compound  case  functional  remark  result
freestanding (010)-oriented monoclinic HfO2 (P21/c) thin film with a thickness of 6 cation layers  no adsorbates  one-shot HSE06 on r²SCAN+rVV10 orbitals and geometries  not checked against measurements; the k-mesh can miss a band edge  ionisation energy (mean of both faces) 9.11 eV; electron affinity (mean of both faces) 3.47 eV; theoretical band gap (counting any surface states) 5.64 eV
free-standing (011) slab of antipolar orthorhombic (Pbca) ZrO2 with 5 cation layers  orientation given in the axes of a 10.1 × 5.3 × 5.1 Å cell, both faces clean  r²SCAN+rVV10  the same calculation in HSE06 missed its lab check; the k-mesh can miss a band edge  ionisation energy (from the bulk band edge, mean of both faces) 6.76 eV
unsupported 2-cation-layer Hf0.5Zr0.5O2 (010) slab cleaved from the centrosymmetric orthorhombic Pbcn phase  clean slab, Hf and Zr on alternating planes, indexed to a 4.9 × 5.7 × 5.2 Å bulk cell  HSE06 on r²SCAN+rVV10 geometries  not checked against measurements; it may have no barrier to the lower form; only metastable; the k-mesh can miss a band edge  ionisation energy (face with the higher vacuum level) 6.07 eV; ionisation energy (face with the lower vacuum level) 5.75 eV; electron affinity (face with the higher vacuum level) 1.62 eV; electron affinity (face with the lower vacuum level) 1.30 eV; theoretical band gap (counting any surface states) 4.45 eV